Calculated properties

r²SCAN+rVV10 run on monoclinic Cs4SnGeSi2 [C2/c, monoclinic] finished: formation energy per atom = -0.26 eV/atom
r²SCAN+rVV10 run on rhombohedral Pt4Sn4Te3S [R3, rhombohedral] finished: formation energy per atom = -0.56 eV/atom
DFT (PBEsol) run on hexagonal NaLa3Zn4Sn4 [P-6m2, hexagonal] finished: formation energy per atom = -0.53 eV/atom
DFT (r2SCAN) run on clinopyroxene ZnSiO3 [C2/c, monoclinic] finished: formation energy per atom = -2.46 eV/atom; vs expt.: formation enthalpy = -1262 kJ/mol (monoclinic, 298 K)
DFT (r2SCAN) run on monoclinic Sr2Ag(BO3)2 [C2/m, monoclinic] finished: formation energy per atom = -2.50 eV/atom
DFT (r2SCAN) run on trigonal Na2BaO2 [P-3m1, trigonal] finished: formation energy per atom = -1.91 eV/atom
DFT (r2SCAN) run on WReSi4 [P4/mmm] finished: formation energy per atom = -0.25 eV/atom
DFT (r2SCAN) run on hexagonal Ti5Sn2N4 [P-6m2, hexagonal] finished: formation energy per atom = -1.40 eV/atom
DFT (r2SCAN) run on monoclinic HgZnGe2O6 [C2/c, monoclinic] finished: formation energy per atom = -1.47 eV/atom
r²SCAN+rVV10 run on trigonal Y2ZrO4F2 [P-3m1, trigonal] finished: formation energy per atom = -4.07 eV/atom
r²SCAN+rVV10 run on tetragonal MgHg3Te4 [I-42m, tetragonal] finished: formation energy per atom = -0.36 eV/atom
r²SCAN+D4 run on Lu2YC [P3m1] finished: formation energy per atom = -0.35 eV/atom
DFT (r2SCAN) run on monoclinic RbBa2Pt8 [Cm, monoclinic] finished: formation energy per atom = -0.54 eV/atom
DFT (r2SCAN) run on orthorhombic Li3Mn2N2 [Pmma, orthorhombic] finished: formation energy per atom = -0.50 eV/atom
hybrid DFT (HSE06) run on K2CuSb [Cmcm] finished: formation energy per atom = -0.41 eV/atom
r²SCAN+rVV10 run on orthorhombic Ba3SiO [Pnma, orthorhombic] finished: formation energy per atom = -1.45 eV/atom